| Crystal | Symmetry | Method | Remark | ω$_{max}$(Γ) [cm-1] | observed |
|---|---|---|---|---|---|
| orthorhombic HfBO$_{3}$F | #51 | HSE06 | without LO-TO splitting | 1457 | - |
| monoclinic Li$_{2}$PbO$_{3}$ (lithium metaplumbate) | #15 | r²SCAN | without LO-TO splitting | 629 | - |
| monoclinic RhBr$_{3}$ (rhodium bromide) | #12 | r²SCAN+rVV10 | without LO-TO splitting | 258 | - |
| rhombohedral Be$_{4}$NaP$_{3}$ | #166 | r²SCAN+rVV10 | without LO-TO splitting | 688 | - |
| trigonal Tl$_{2}$WO$_{4}$ (thallous tungstate) | #164 | r²SCAN | without LO-TO splitting | 944 | - |
| baddeleyite titanium(IV) oxide | - | r²SCAN+rVV10 | without LO-TO splitting | 801 | TiO2 (rutile, P42/mnm): highest zone-centre phonon = 24.78 THz (B2g mode, Raman scattering) |
| Zn4B6O13 | I-43m | r²SCAN+rVV10 | without LO-TO splitting | 1090 | - |
| orthorhombic WTaTlO$_{6}$ | #74 | r²SCAN | without LO-TO splitting | 967 | - |